(100) monoclinic zinc metasilicate surface in No. 12, 17.6 Å thin film; DFT-PBEsol; calculated Eg (direct) 1.476 eV
alpha-quartz beryllium fluoride; HSE06@PBE; calculated Eg (direct) 10.99 eV